First-principles data

1. ordered Hf0.75Ti0.25Bi (Pmmn), neutral Vac_Hf (next to 5 Bi, 3 Hf and 1 Ti), simulation box of 32 atoms: HSE06+D3(BJ) mean density of states in a window of roughly ±0.4 eV centred on EF 0.516 states/eV per atom
2. In2AlPSb2 (I-4m2), (100)-oriented surface, 4.4 Å thick film: r²SCAN+D4 calculated E_gap 1.15 eV
3. Ta5Mo2 (R-3m), (0001)-oriented surface, 13.0 Å thick film: r²SCAN+SOC workfunction 3.65 eV
4. L12 CrPt3, In_Cr, sublattice concentration 1/8: DFT (r2SCAN) (remark: doubtful) net spin magnetization integrated over the cell 21.2 μ_B
5. TiCoPt2Al2 (Pm): hybrid DFT (HSE06) mean density of states in a window of roughly ±0.4 eV centred on EF 0.478 states/eV per atom
6. Ge11C (C2): hybrid DFT (HSE06) calculated Eg (direct) 0.701 eV
7. CaNbB4 (P6/mmm): SevenNet-l3i5 (machine-learned potential) elastic constant C44 126.7 GPa, isotropic Poisson ratio (VRH) 0.239, polycrystalline longitudinal elastic wave velocity vl 9.032 km/s, S-wave velocity of the polycrystalline material 5.290 km/s, Debye temperature from elastic constants 795.4 K
8. VO (P4/nmm), (001)-oriented surface, 8.9 Å thick film: DFT (r2SCAN) (remark: doubtful: this method may have relaxed the cell to another structure than the given one) surface energy σ 0.01 J m⁻²